Simulation summary

At the DFT (PBEsol) level, NaCuZnSnS4 (space group I-4) shows a density of 3.808 g/cm³, a mean distance to the nearest neighbour of 2.358 Å, a lattice constant a of 5.490 Å, a lattice constant c of 11.54 Å, a mean distance from Na to its 4 nearest neighbours of 2.621 Å and a mean distance from Cu to its 4 nearest neighbours of 2.290 Å. At the r2SCAN meta-GGA level, LaCoIr intermetallic (space group Imma) shows a density of 12.39 g/cm³, a mean distance to the nearest neighbour of 2.751 Å, a lattice constant a of 5.211 Å, a lattice constant b of 5.470 Å, a lattice constant c of 7.336 Å and a mean distance from Ir to its 6 nearest neighbours of 2.667 Å.